Calculations on hole carriers in Ca5As3F (I4/mcm) with HSE06 + spin-orbit coupling yield a Seebeck coefficient at 600 K (doping 1e+18 per cm³) of 522 μV/K, a Seebeck coefficient at 600 K (doping 1e+19 per cm³) of 329 μV/K, a Seebeck coefficient at 600 K (doping 1e+20 per cm³) of 171 μV/K and a Seebeck coefficient at 600 K (doping 1e+21 per cm³) of 64 μV/K.
With r2SCAN + spin-orbit coupling, we obtain for conduction electrons in ZnBe3Te4 (P-43m) a Seebeck coefficient at 600 K (doping 1e+18 per cm³) of -529 μV/K, a Seebeck coefficient at 600 K (doping 1e+19 per cm³) of -342 μV/K, a Seebeck coefficient at 600 K (doping 1e+20 per cm³) of -206 μV/K and a Seebeck coefficient at 600 K (doping 1e+21 per cm³) of -89 μV/K.
Calculations on conduction electrons in Na2GeS3 (P21/c) with HSE06 + spin-orbit coupling yield a Seebeck coefficient at 600 K (doping 1e+18 per cm³) of -524 μV/K, a Seebeck coefficient at 600 K (doping 1e+19 per cm³) of -332 μV/K, a Seebeck coefficient at 600 K (doping 1e+20 per cm³) of -179 μV/K and a Seebeck coefficient at 600 K (doping 1e+21 per cm³) of -80 μV/K.
With HSE06 + spin-orbit coupling, we obtain for hole carriers in Ca3(BO3)As (P63/mmc) a Seebeck coefficient at 600 K (doping 1e+18 per cm³) of 738 μV/K, a Seebeck coefficient at 600 K (doping 1e+19 per cm³) of 541 μV/K, a Seebeck coefficient at 600 K (doping 1e+20 per cm³) of 351 μV/K and a Seebeck coefficient at 600 K (doping 1e+21 per cm³) of 193 μV/K.
Calculations on holes in Ba2CaB6O12 (R-3c) with r2SCAN + spin-orbit coupling yield a Seebeck coefficient at 600 K (doping 1e+18 per cm³) of 764 μV/K, a Seebeck coefficient at 600 K (doping 1e+19 per cm³) of 566 μV/K, a Seebeck coefficient at 600 K (doping 1e+20 per cm³) of 367 μV/K and a Seebeck coefficient at 600 K (doping 1e+21 per cm³) of 164 μV/K.
With r2SCAN + spin-orbit coupling, we obtain for electrons in ErP (Fm-3m) (remark: The undoped crystal's own electrons and holes change the coefficient by 10 μV/K or more up to 10²⁰ per cm³ at 300 K, up to 10²⁰ at 600 K and up to 10²¹ at 900 K, and the second set's often at heavier doping and lower temperature too. Those values hang on the overlap, and on giving electrons and holes the same relaxation time. r2SCAN can close a real gap. In the DFT code and without spin-orbit coupling, HSE06 gives these bands no gap) a Seebeck coefficient at 600 K (doping 1e+18 per cm³) of -9 μV/K, a Seebeck coefficient at 600 K (doping 1e+19 per cm³) of -9 μV/K, a Seebeck coefficient at 600 K (doping 1e+20 per cm³) of -12 μV/K and a Seebeck coefficient at 600 K (doping 1e+21 per cm³) of -25 μV/K.
Calculations on conduction electrons in SrAu2SnS4 (I222) with r2SCAN + spin-orbit coupling yield a Seebeck coefficient at 600 K (doping 1e+18 per cm³) of -476 μV/K, a Seebeck coefficient at 600 K (doping 1e+19 per cm³) of -281 μV/K, a Seebeck coefficient at 600 K (doping 1e+20 per cm³) of -112 μV/K and a Seebeck coefficient at 600 K (doping 1e+21 per cm³) of -52 μV/K.
With r2SCAN + spin-orbit coupling, we obtain for hole carriers in AgZn2AlS4 (I-42m) a Seebeck coefficient at 600 K (doping 1e+18 per cm³) of 797 μV/K, a Seebeck coefficient at 600 K (doping 1e+19 per cm³) of 599 μV/K, a Seebeck coefficient at 600 K (doping 1e+20 per cm³) of 402 μV/K and a Seebeck coefficient at 600 K (doping 1e+21 per cm³) of 214 μV/K.
With HSE06 + spin-orbit coupling, we obtain for holes in MgCd4S5 (R3m) a Seebeck coefficient at 600 K (doping 1e+18 per cm³) of 646 μV/K, a Seebeck coefficient at 600 K (doping 1e+19 per cm³) of 448 μV/K, a Seebeck coefficient at 600 K (doping 1e+20 per cm³) of 256 μV/K and a Seebeck coefficient at 600 K (doping 1e+21 per cm³) of 110 μV/K.
Calculations on holes in WMoS4 (P-3m1) with r2SCAN + spin-orbit coupling (remark: The undoped crystal's own electrons and holes change the coefficient by 10 μV/K or more up to 10¹⁸ per cm³ at 900 K, and the second set's often at heavier doping and lower temperature too. Those values hang on the gap, and on giving electrons and holes the same relaxation time. r2SCAN usually makes a gap too narrow. HSE06 gives these bands a gap of 1.33 eV) yield a Seebeck coefficient at 600 K (doping 1e+18 per cm³) of 533 μV/K, a Seebeck coefficient at 600 K (doping 1e+19 per cm³) of 336 μV/K, a Seebeck coefficient at 600 K (doping 1e+20 per cm³) of 154 μV/K and a Seebeck coefficient at 600 K (doping 1e+21 per cm³) of 62 μV/K.
With r2SCAN + spin-orbit coupling, we obtain for holes in Ag5(PO4)Te (P4/nmm) (remark: The undoped crystal's own electrons and holes change the coefficient by 10 μV/K or more up to 10¹⁹ per cm³ at 900 K, and the second set's often at heavier doping and lower temperature too. Those values hang on the gap, and on giving electrons and holes the same relaxation time. r2SCAN usually makes a gap too narrow. HSE06 gives these bands a gap of 1.37 eV) a Seebeck coefficient at 600 K (doping 1e+18 per cm³) of 651 μV/K, a Seebeck coefficient at 600 K (doping 1e+19 per cm³) of 458 μV/K, a Seebeck coefficient at 600 K (doping 1e+20 per cm³) of 266 μV/K and a Seebeck coefficient at 600 K (doping 1e+21 per cm³) of 108 μV/K.
Calculations on holes in Ag5(AsO4)F2 (Amm2) with r2SCAN + spin-orbit coupling (remark: The undoped crystal's own electrons and holes change the coefficient by 10 μV/K or more up to 10²⁰ per cm³ at 300 K, up to 10²⁰ at 600 K and up to 10²¹ at 900 K, and the second set's often at heavier doping and lower temperature too. Those values, of which some even have their sign reversed, hang on the gap, and on giving electrons and holes the same relaxation time. r2SCAN usually makes a gap too narrow. HSE06 gives these bands a gap of 1.15 eV) yield a Seebeck coefficient at 600 K (doping 1e+18 per cm³) of -68 μV/K, a Seebeck coefficient at 600 K (doping 1e+19 per cm³) of -56 μV/K, a Seebeck coefficient at 600 K (doping 1e+20 per cm³) of 81 μV/K and a Seebeck coefficient at 600 K (doping 1e+21 per cm³) of 140 μV/K.
Calculations on conduction electrons in NaSbP2S6 (P21) with HSE06 + spin-orbit coupling yield a Seebeck coefficient at 600 K (doping 1e+18 per cm³) of -681 μV/K, a Seebeck coefficient at 600 K (doping 1e+19 per cm³) of -483 μV/K, a Seebeck coefficient at 600 K (doping 1e+20 per cm³) of -287 μV/K and a Seebeck coefficient at 600 K (doping 1e+21 per cm³) of -102 μV/K.
With r2SCAN + spin-orbit coupling, we obtain for hole carriers in ErS2 (P4/nmm) (remark: The undoped crystal's own electrons and holes change the coefficient by 10 μV/K or more up to 10²⁰ per cm³ at 300 K, up to 10²¹ at 600 K and up to 10²¹ at 900 K, and the second set's often at heavier doping and lower temperature too. Those values hang on the overlap, and on giving electrons and holes the same relaxation time. r2SCAN can close a real gap) a Seebeck coefficient at 600 K (doping 1e+18 per cm³) of 1 μV/K, a Seebeck coefficient at 600 K (doping 1e+19 per cm³) of 1 μV/K, a Seebeck coefficient at 600 K (doping 1e+20 per cm³) of 1 μV/K and a Seebeck coefficient at 600 K (doping 1e+21 per cm³) of 0 μV/K.
With r2SCAN + spin-orbit coupling, we obtain for conduction electrons in ZnIn3AsSe4 (P1) a Seebeck coefficient at 600 K (doping 1e+18 per cm³) of -321 μV/K, a Seebeck coefficient at 600 K (doping 1e+19 per cm³) of -145 μV/K and a Seebeck coefficient at 600 K (doping 1e+20 per cm³) of -46 μV/K.
With r2SCAN + spin-orbit coupling, we obtain for hole carriers in BaSe2S (P-421m) (remark: The undoped crystal's own electrons and holes change the coefficient by 10 μV/K or more up to 10¹⁸ per cm³ at 900 K, and the second set's often at heavier doping and lower temperature too. Those values hang on the gap, and on giving electrons and holes the same relaxation time. r2SCAN usually makes a gap too narrow. HSE06 gives these bands a gap of 1.86 eV) a Seebeck coefficient at 600 K (doping 1e+18 per cm³) of 763 μV/K, a Seebeck coefficient at 600 K (doping 1e+19 per cm³) of 565 μV/K, a Seebeck coefficient at 600 K (doping 1e+20 per cm³) of 372 μV/K and a Seebeck coefficient at 600 K (doping 1e+21 per cm³) of 198 μV/K.